Computed values

Calculations on the (101) face of Zn₂Cu₄Ca [I4/mmm, no. 139] (d_slab = 3.9 Å) with WC (remark: doubtful: it includes the strain energy of another functional's geometry) yield a surface energy γ of 1.80 J m⁻².

With r2SCAN+SOC, we obtain for the (101̄0) face of Cu₄Hf₃Si₂ [P6̄2m, no. 189] (d_slab = 16.2 Å) (remark: doubtful: it includes the strain energy of another functional's geometry) a surface energy γ of 2.38 J m⁻².

Calculations on the (010) face of Pt₅Rh₆Ta [Cmmm, no. 65] (d_slab = 11.6 Å) with HSE06 (remark: doubtful: it includes the strain energy of another functional's geometry) yield a surface energy γ of 2.16 J m⁻².

Calculations on the (100) face of Sn₃FeCa [I4mm, no. 107] (d_slab = 7.1 Å) with MACE-MPA-0 (machine-learned potential) (remark: doubtful: the cells may differ in a second way, such as a distortion that only some of them made, so their differences needn't come from the stated change) yield a surface energy γ of 0.59 J m⁻².

Calculations on the (111) face of L12-ordered Cu₃Ag (d_slab = 8.6 Å) with rev-vdW-DF2 (remark: doubtful: it includes the strain energy of another functional's geometry) yield a surface energy γ of 1.33 J m⁻².

With EAM (force field), we obtain for the (100) face of Ag₈AuPt₂ [C2/m, no. 12] (d_slab = 14.0 Å) a surface energy γ of 1.98 J m⁻².

Calculations on the (010) face of HgCu₂GeSTe₃ [Cm, no. 8] (d_slab = 4.2 Å) with HSE06 (remark: doubtful: it includes the strain energy of another functional's geometry) yield a surface energy γ of 0.29 J m⁻².

With LDA, we obtain for the (001) face of Al₂Nb₃C [P4₁32, no. 213] (d_slab = 3.5 Å) (remark: doubtful: it includes the strain energy of another functional's geometry) a surface energy γ of 2.89 J m⁻².

With HSE06, we obtain for the (101) face of Cu₅AgPt₄ [P4/mmm, no. 123] (d_slab = 5.4 Å) (remark: doubtful: it includes the strain energy of another functional's geometry) a surface energy γ of 1.71 J m⁻².

Calculations on the (112̄0) face of calcium hafnate [R3̄, no. 148] (d_slab = 5.5 Å) with r2SCAN+D3(BJ)-ATM yield a surface energy γ of 1.45 J m⁻².

With optB88-vdW, we obtain for the (110) surface of TiPd2In [Fm-3m] (11.2 Å film) (remark: doubtful: it includes the strain energy of another functional's geometry) a surface energy γ of 1.41 J m⁻².

With MACE-MPA-0+D3(BJ) (machine-learned potential), we obtain for the (001) face of TiLiSi₂O₆ pyroxene (d_slab = 7.4 Å) a surface energy γ of 1.66 J m⁻².

Calculations on the (110) face of calcium pyrovanadate [C2/m, no. 12] (d_slab = 16.7 Å) with PBEsol+U (remark: doubtful: it includes the strain energy of another functional's geometry) yield a surface energy γ of 0.54 J m⁻².

With HSE06, we obtain for the (110) face of ZnNaK₂F₆ [Fm3̄m, no. 225] (d_slab = 5.9 Å) (remark: doubtful: it includes the strain energy of another functional's geometry) a surface energy γ of 0.37 J m⁻².

With LDA, we obtain for the (010) face of Zn₂MgS₂Se [Imm2, no. 44] (d_slab = 11.8 Å) (remark: doubtful: it includes the strain energy of another functional's geometry) a surface energy γ of 0.60 J m⁻².

Calculations on the (112̄0) face of ZnGdPO [R3̄m, no. 166] (d_slab = 7.8 Å) with MACE-MPA-0 (machine-learned potential) yield a surface energy γ of 1.01 J m⁻².

With r2SCAN, we obtain for the (001) face of protactinium tetrachloride [I4₁/amd, no. 141] (d_slab = 13.1 Å) (remark: doubtful: it includes the strain energy of another functional's geometry) a surface energy γ of 0.03 J m⁻².

Calculations on the (100) surface of KP [P212121] (6.0 Å film) with PBEsol+D3(BJ) (remark: doubtful: it includes the strain energy of another functional's geometry) yield a surface energy γ of 0.53 J m⁻².

With r2SCAN, we obtain for the (100) surface of MnPt5 [Cmmm] (7.7 Å film) (remark: doubtful: it includes the strain energy of another functional's geometry) a surface energy γ of 2.11 J m⁻².

With HSE06, we obtain for the (101) face of AgTi₂ [I4/mmm, no. 139] (d_slab = 8.4 Å) (remark: doubtful: it includes the strain energy of another functional's geometry) a surface energy γ of 2.07 J m⁻².

With r2SCAN+SOC, we obtain for the (001) face of Pd₂Ge₃ [Pnma, no. 62] (d_slab = 12.6 Å) (remark: doubtful: it includes the strain energy of another functional's geometry) a surface energy γ of 1.13 J m⁻².

With r2SCAN, we obtain for the (101̄0) face of Zn₆Nb₂Ti [P6/mmm, no. 191] (d_slab = 18.9 Å) a surface energy γ of 1.83 J m⁻².

With r2SCAN, we obtain for the (100) surface of Cd2SnGeAs4 [I-42m] (5.9 Å film) a surface energy γ of 0.60 J m⁻².

Calculations on the (010) surface of In4AlN5 [Cm] (5.1 Å film) with PBEsol yield a surface energy γ of 1.62 J m⁻².

With HSE06, we obtain for the (112̄0) face of Mo₃Ti₂ [R3̄m, no. 166] (d_slab = 8.8 Å) (remark: doubtful: it includes the strain energy of another functional's geometry) a surface energy γ of 2.54 J m⁻².

Calculations on the (001) face of Pd₇MgSb₂As₂ [C2/m, no. 12] (d_slab = 15.0 Å) with r2SCAN+SOC (remark: doubtful: it includes the strain energy of another functional's geometry) yield a surface energy γ of 1.14 J m⁻².

Calculations on the (101) face of Ni₂SrGe₂ [I4/mmm, no. 139] (d_slab = 7.6 Å) with r2SCAN yield a surface energy γ of 1.02 J m⁻².

With PBEsol, we obtain for the (11-20) surface of MgScCu2Ga2 [P-3m1] (10.6 Å film) a surface energy γ of 1.50 J m⁻².

With LDA, we obtain for the (11-20) surface of BeZn2SeTe2 [P3m1] (10.2 Å film) (remark: doubtful: it includes the strain energy of another functional's geometry) a surface energy γ of 0.45 J m⁻².

With r2SCAN, we obtain for the (100) face of ZnNaCsS₂ [C2/c, no. 15] (d_slab = 10.0 Å) a surface energy γ of 0.54 J m⁻².

With r2SCAN, we obtain for the (110) face of MoTa [P4mm, no. 99] (d_slab = 6.8 Å) a surface energy γ of 3.02 J m⁻².

Calculations on the (001) surface of Ti2MoGe6 [C222] (6.7 Å film) with PBEsol yield a surface energy γ of 1.72 J m⁻².